Ga2NP (space group P3m1), at 2.5 GPa
functional: PBEsol
change in volume: -2.138 %

Ba2AlTaSe6 (space group P4/mmm), at 3 GPa
functional: PBE
change in volume: -4.668 %

PbSiP2 (space group R3m), P = 2 GPa
functional: rVV10
change in volume: -5.376 %

Al2Pt4CoMn (space group R-3m), P = 5 GPa
functional: PBEsol
change in volume: -2.264 %